Computed values

Cd2AsI (R3m), neutral As-on-I antisite, 28-atom cell, from the pure elements / DFT-PBEsol / ΔE_f 1.44 eV
monoclinic Ba₂SrHf₃O₉ (P2/m), neutral oxygen vacancy (site 3 of 4), 30-atom supercell, referenced to the pure elements / MACE-MPA-0 (machine-learned potential) / ΔE_f 6.56 eV
trigonal WRuN₂ (P3m1), neutral interstitial carbon atom, 32-atom supercell, referenced to the pure elements / DFT-PBE / ΔE_f 4.98 eV
hexagonal WCr₂P₃ (P-6m2), neutral tungsten on the chromium site, 24-atom supercell, referenced to the pure elements / DFT-PBEsol / ΔE_f 0.47 eV
tetragonal BaZnAsF (P4/nmm), neutral zinc vacancy, 32-atom supercell, referenced to the pure elements / DFT-r2SCAN (remark: doubtful) / ΔE_f 1.92 eV
cubic PbGe (F-43m), neutral lead vacancy, 32-atom cell, Pb-rich growth conditions / MACE-MPA-0 (machine-learned potential) / ΔE_f 0.01 eV
rhombohedral MgGeTi₂O₆ (R3), neutral magnesium vacancy, 40-atom supercell, referenced to the pure elements / MACE-MPA-0 (machine-learned potential) / ΔE_f 2.49 eV
wurtzite magnesium oxide, neutral interstitial magnesium, 36-atom cell, Mg-rich growth conditions / MACE-MPA-0 (machine-learned potential) / ΔE_f 3.18 eV
trigonal SnGe₃ (P3m1), neutral germanium vacancy (site 3 of 6), 32-atom cell, Sn-rich growth conditions / PW91 (remark: doubtful: it includes the strain energy of another functional's geometry) / ΔE_f 0.48 eV
β-germanium nitride (P6₃/m), neutral nitrogen vacancy (site 2 of 2), 28-atom cell, Ge-rich growth conditions / DFT-PBE / ΔE_f 2.24 eV
demicheleite-(Cl) (bismuth sulfochloride) (Pnma), neutral sulfur vacancy, 24-atom supercell, referenced to the pure elements / PBE+D3(BJ) / ΔE_f 1.74 eV
BiSb3SeTe5, neutral Te vacancy (site 2 of 5) in a sheet, 20-atom cell, from the pure elements / DFT-PBEsol / ΔE_f 1.26 eV